Simulation summary

Compound, System, Functional, Remark, Result
Ni in place of one Ta atom 0.8 Å below the Si-terminated TaSi2(10-12) surface, -, r2SCAN+rVV10 on rescaled rev-vdW-DF2 geometries, the same calculation in rev-vdW-DF2 missed its lab check on pure metals, "substitutional defect formation energy E_f (μ_Ni from ferromagnetic bulk Ni, μ_Ta from bulk Ta) 0.94 eV; segregation energy relative to the equivalent site 4.2 Å below the surface (negative if this site is favored) -1.73 eV"
amorphous HfO2 (6.7 F nm⁻²), "etch step *HfF5 + *O + HF(g) + HF(g) → *HfF5-F + *O-H + HF(g) (HF splitting its H-F bond over HfF5 and O, with a second HF as the proton's relay), at a site where one Hf atom starts bonded to F at 1.89, F at 2.06, F at 2.09, F at 2.15, F at 2.16, O at 1.96 Å, 1.19 nm² cell", rev-vdW-DF2//r2SCAN+rVV10, "not checked against measurements; one patch of a glass that a learned potential made; one site of one small amorphous model; the surface is metastable, as it has a lower form", "combined adsorption energy of the two reactant molecules before reaction (negative = exothermic) -1.28 eV; energy change of reaction, separated reactants to products after desorption -0.44 eV; reaction energy from the separated reactants to the separated products, at the best site found -0.67 eV; reaction energy to the adsorbed products, referenced to the separated reactants, excluding desorption -1.31 eV"